Computed values

| Formula | Space group | System | Functional | Remark | Result |
|---|---|---|---|---|---|
| gaseous IrI | - | name: iridium monoiodide | ωB97M-V//ωB97X-D3(BJ) | - | ground-state spin multiplicity 3 |
| the reactant complex of the gas-phase abstraction TaCl5 + CH3 → TaCl4 + CH3Cl | - | doublet | PW6B95-D3(BJ)//ωB97X-D3(BJ) | not checked against measurements; strong spin-orbit coupling is left out | enthalpy at 298 K relative to the separated reactants -25.9 kJ/mol |
| InGaZnO₄ (amorphous) | - | In atom (bonded to 6 O; 3.91 Å from the defect) (the lower in shift of 2 such) at an O vacancy holding one H (charge -1; as H on metal; the missing O was bonded to 2 In and 2 Zn; nearest metals In at 2.0 Å, Zn at 2.0 Å, In at 2.5 Å, Zn at 2.8 Å and Ga at 3.6 Å) | r2SCAN | not checked against measurements; a learned potential made the glass; it may ionize in a larger cell; metals trap two of the electrons, and in HSE06 such forms are almost never as stable as charge +1; without the cell's charged background, about 0.2 eV higher per unit of positive charge; with the core hole its sign may differ | initial-state In 1s binding-energy shift (relative to its element's mean in the defect-free film) -0.12 eV; initial-state In 1s binding-energy shift (relative to the same atom without the defect) 0.14 eV |
| diamond-cubic Ge | Fd-3m | Sn on Ge's site next to interstitial H, net spin 1 μB at charge 0 and 0 μB at charge -1 | r2SCAN | one charge is never the lowest (negative U); such energies were too low in their lab check | vertical emission energy if radiative (electron capture at charge 0) 0.25 eV; vertical photoionization energy (electron release from charge -1) 0.40 eV; vertical photoionization energy (hole release from charge 0) 0.19 eV |
| amorphous In-Ga-Zn oxide (In:Ga:Zn = 2:2:1) | - | O atom (bonded to 1 In, 1 Ga and 2 Zn at 1.94 to 2.29 Å), defect-free, quenched sample 4 | HSE06 on r2SCAN geometries | such values missed their lab check; a learned potential made the glass | quadrupole coupling C_Q of ¹⁷O 3.02 MHz |
| cubic Mo₃Si | Pm3̄n, cubic | antisite mixing between the sublattices, degree of long-range order η = 0.50, 1 for perfect order, 0 for a random alloy, no lattice vibrations, isotropic average | LDA + Kubo-Greenwood on PBEsol geometries | not checked against measurements | residual resistivity 100 μΩ cm |
| rhombohedral Li₃Ga₂ | R3̄m, rhombohedral | after r2SCAN structural relaxation | PBEsol | - | product ρλ of resistivity and mean free path (constant mean free path, along a) 14.4 ×10⁻¹⁶ Ω m²; product ρλ of resistivity and mean free path (constant mean free path, along c) 18.0 ×10⁻¹⁶ Ω m²; product ρλ of resistivity and mean free path (constant mean free path, from the conductivity's mean over directions) 15.4 ×10⁻¹⁶ Ω m² |
| W (110), bare | - | reaction Ru(EtCp)2 → Ru(EtCp)* + EtCp* (Ru(EtCp)2 = bis(ethylcyclopentadienyl)ruthenium) at a full inhibitor layer of pyridine (bound by pyridine → C5H4N* + ½ H2; 4.7 per nm²), less one molecule per cell,, 1.48 nm² supercell, gas pressure 10 Pa | transition-state theory on rev-vdW-DF2//r2SCAN+rVV10 | not checked against measurements; a spectator ligand has slipped on or left its metal; from a constrained structure, not a true saddle; the inhibitors move aside, over an unknown barrier; the true top may be higher; with estimated vibrations | log10 of the rate constant of the reaction from the adsorbed state in s⁻¹ (250 °C) -12.9 |
| monoclinic ordered Hf₀.₅Zr₀.₅O₂ | Pc, monoclinic | carbon–aluminum complex (C_O–Al_Zr), chemically ordered alloy, most stable configuration at every charge state | DD-r2SCAN | not checked against measurements | transition level above valence band (+3/0) 3.68 eV; pressure coefficient of the transition level's height above the valence band (+3/0) 1 meV/GPa; pressure coefficient of the transition level's depth below the conduction band (+3/0) 12 meV/GPa |
| SiO₂(101) surface (α-cristobalite) bearing 4.9 OH/nm² as single silanols | - | reaction O-SiH3* + NH3 → O-SiH2(NH2)* + H2 (co-reactant's ligand exchange; following O-H* + SiH3(NiPr2) → O-SiH3* + HNiPr2; the grafted Si is bonded to one O of the surface), 1.63 nm² surface cell | r2SCAN+rVV10 | - | Si-N distance at the transition state (a bond that the reaction forms) 1.86 Å; H-O distance at the transition state (a bond that the reaction forms) 1.63 Å; H-H distance at the transition state (a bond that the reaction forms) 0.99 Å; N-H distance at the transition state (a bond that the reaction breaks) 1.06 Å; O-H distance at the transition state (a bond that the reaction breaks) 1.23 Å; Si-H distance at the transition state (a bond that the reaction breaks) 1.96 Å |
| wurtzite GaN with Sc on 8.33% of the cation sites | - | (0001) film at 0% biaxial strain, one quasi-random Ga44Sc4N48 cell, uniform polarization reversal through the layered hexagonal structure | LDA | the same calculation in r2SCAN+rVV10 missed its lab check; real films switch at far lower fields | intrinsic coercive field from the path's steepest slope (forward) 41.1 MV/cm; intrinsic coercive field from the path's steepest slope (backward) 41.2 MV/cm |
| sinoite (Si₂N₂O) | - | missing oxygen atom (V_O), charge -1, spin 1/2, about C1 symmetry, nucleus: Si with 1 O at 1.64 Å and 3 N at 1.72 to 1.74 Å, 3.18 Å from the atom with the most spin | PBEsol on HSE06 geometries | the isotropic part lacks core polarization | isotropic ²⁹Si hyperfine coupling a -69.8 MHz; axial ²⁹Si hyperfine coupling b (A∥ = a + 2b) -2.15 MHz |